## ZnAl₂GeSb₄ [P4̄2m], (111) surface plane
r2SCAN+rVV10 results
specific surface energy: 0.81 J/m2

## Sc₂RuAl [Fm3̄m], (111) surface plane
r²SCAN results
specific surface energy: 1.57 J/m2

## Mo2Tc2C3 [P63/mmc], (20-27) surface
GGA-PBEsol results
specific surface energy: 3.61 J/m2

## Ti₃Mo₂Ru₂ [R3̄m], (101̄4) surface plane
r²SCAN results
specific surface energy: 2.91 J/m2

## LiLaPd₆B [F4̄3m], (111) surface plane
r²SCAN results
specific surface energy: 1.24 J/m2

## Mg3Cd3Zn2S8 [R3m], (11-20) surface
r2SCAN+rVV10 results
specific surface energy: 0.67 J/m2

## Ba2Pa2O7 [Fd-3m], (311) surface
r2SCAN+rVV10 results
remark: may be polar
specific surface energy: 1.47 J/m2

## Ag₂Hg₂InV₃O₁₂ [Cc], (100) surface plane
r²SCAN results
remark: may be polar
specific surface energy: 0.57 J/m2

## HfW₂O₈ [P2₁3], (100) surface plane
r²SCAN results
specific surface energy: 0.64 J/m2

## HfZrSiN4 [Imma], (101) surface
r²SCAN results
specific surface energy: 1.43 J/m2

## MgWN₂ [R3m], (0001) surface plane
r2SCAN+rVV10 results
remark: may be polar
specific surface energy: 2.94 J/m2

## Na₆LiAl₃Ge₂O₁₂ [P2/m], (131) surface plane
r²SCAN results
specific surface energy: 0.69 J/m2

## KCu₃O₄ [Pm3̄n], (211) surface plane
r2SCAN+U+rVV10 results
specific surface energy: 0.37 J/m2

## Mn₃(AsO₄)₂ [P4₃32], (100) surface plane
r2SCAN+U results
specific surface energy: 0.80 J/m2

## Li2AgSb [F-43m], (111) surface
r2SCAN+rVV10 results
specific surface energy: 0.64 J/m2

## Y₂PdSn₆ [Cmmm], (041) surface plane
r²SCAN results
specific surface energy: 0.84 J/m2